First-principles data

Crystal	Space group	Case	Method	Remark	Result
α-alumina	R3̄c	Re replacing Al, net spin 1 μB at charge +3 and 2 μB at charge +2	DFT-HSE06	-	generalised configuration coordinate offset ΔQ between the +3 and +2 charge states 1.13 amu^½ Å; largest shift in atomic position between the relaxed +3 and +2 charge states 0.12 Å
2H-aluminum nitride	-	Ta replacing Al, net spin 2 μB at charge 0 and 3 μB at charge -1	HISS	-	generalised configuration coordinate offset ΔQ between the 0 and -1 charge states 4.88 amu^½ Å; largest shift in atomic position between the relaxed 0 and -1 charge states 0.33 Å
α-quartz silica	P3₂21	C–F complex (C_Si–Fᵢ), net spin 0 μB at charge +1 and 1 μB at charge 0	DD-r2SCAN	the same atoms are lower as another defect; it has rearranged away from the named sites	generalised configuration coordinate offset ΔQ between the +1 and 0 charge states 11.81 amu^½ Å; largest shift in atomic position between the relaxed +1 and 0 charge states 1.52 Å
fluorite calcium fluoride	-	Ca-site vacancy, net spin 0 μB at charge 0 and 1 μB at charge -1	DFT-r2SCAN	-	generalised configuration coordinate offset ΔQ between the 0 and -1 charge states 6.93 amu^½ Å; largest shift in atomic position between the relaxed 0 and -1 charge states 1.17 Å